HSE06 predicts that CuIn15O24 (R-3) has a computed band gap of 2.59 eV. r²SCAN+U predicts that BaNi2V2O8 (barium nickel vanadate) (R-3) has a computed band gap of 3.15 eV. DD-r²SCANH with spin-orbit coupling gives AgC4N3 (silver(I) tricyanomethanide) (Ima2) a computed band gap of 6.01 eV. r²SCAN gives CaYPd6B (F-43m) a computed band gap of 0.00 eV. HSE06 gives PrPaO4 (Pbcm) (remark: 4f levels left out) a computed band gap of 4.59 eV. r²SCAN predicts that CaRuSi (P4/nmm) has a computed band gap of 0.00 eV. r²SCAN gives Li2BiSbO6 (P2/c) a computed band gap of 1.85 eV. r²SCAN gives LiMgAu (F-43m) a computed band gap of 0.00 eV. HSE06 gives Cs3BiSe3 (P213) a computed band gap of 2.84 eV. HSE06 predicts that Li4MgN2 (C2/m) has a computed band gap of 2.28 eV. HSE06 gives GaB26As27 (F-43m) a computed band gap of 1.74 eV. HSE06 gives Ba2V2Te2O11 (P21/m) a computed band gap of 4.58 eV. r²SCANh predicts that LiCu7Mo3O16(ClO4) (Pm) has a computed band gap of 2.29 eV. HSE06 predicts that GdCu11(PO4)4 (Pm) has a computed band gap of 0.13 eV. HSE06 predicts that BeB12H12 (R-3) has a computed band gap of 6.74 eV. r²SCAN predicts that Sc12Co2IrSnSi2 (Immm) has a computed band gap of 0.13 eV.